1L-MoxW1−xTe2 (x = 0.5)/1L-ZrS2 was studied in r2SCAN+rVV10 (remark: unreliable, as it has next to no gap), where its interface binding energy equals 15.9 meV/Å², its d_int equals 3.58 Å and its potential step due to the interface dipole equals -0.269 eV. BiOCl on HfS2 was studied in r2SCAN+rVV10, where its interface binding energy equals 12.3 meV/Å², its d_int equals 3.27 Å and its potential step due to the interface dipole equals -0.0568 eV. Within r2SCAN+rVV10, PtSTe on WSSe is found to have an interface binding energy of 16.0 meV/Å², a d_int of 3.74 Å and a potential step due to the interface dipole of -0.00913 eV. 1L-HfNBr/1L-BiOBr was studied in r2SCAN+rVV10, where its interface binding energy equals 12.5 meV/Å², its d_int equals 3.54 Å and its potential step due to the interface dipole equals -0.0124 eV. 1L-ZrNI/1L-WSi2N4 was studied in r2SCAN+rVV10, where its interface binding energy equals 17.9 meV/Å², its d_int equals 3.50 Å and its potential step due to the interface dipole equals 0.0760 eV. Within r2SCAN+rVV10, 1L-In2Se3-tet/1L-SbI3 is found to have an interface binding energy of 10.5 meV/Å², a d_int of 3.64 Å and a potential step due to the interface dipole of 0.0159 eV. 1L-ZrNCl/1L-PtTeS was studied in r2SCAN+rVV10, where its interface binding energy equals 13.0 meV/Å², its d_int equals 3.34 Å and its potential step due to the interface dipole equals -0.118 eV. Within r2SCAN+rVV10, 1L-InOCl/1L-MoSTe is found to have an interface binding energy of 12.0 meV/Å², a d_int of 3.63 Å and a potential step due to the interface dipole of 0.330 eV. 1L-MoxW1−xS2 (x = 0.5)/1L-WSeTe was studied in r2SCAN+rVV10, where its interface binding energy equals 17.9 meV/Å², its d_int equals 3.67 Å and its potential step due to the interface dipole equals 0.106 eV. Within r2SCAN+rVV10, 1L-PtSe2/1L-HgI2 is found to have an interface binding energy of 10.4 meV/Å², a d_int of 3.55 Å and a potential step due to the interface dipole of 0.0202 eV. Within r2SCAN+rVV10, 1L-InOCl/1L-SnS2 is found to have an interface binding energy of 9.69 meV/Å², a d_int of 3.35 Å and a potential step due to the interface dipole of -0.00981 eV. 1L-InOBr/1L-GeSe was studied in r2SCAN+rVV10, where its interface binding energy equals 12.8 meV/Å², its d_int equals 3.40 Å and its potential step due to the interface dipole equals -0.0522 eV.